| compound | symmetry | theory | calculated band gap [eV] |
|---|---|---|---|
| ZrRuCoIn | F-43m | r²SCAN | 0.00 |
| Nb4SO7 | R3 | HSE | 0.00 |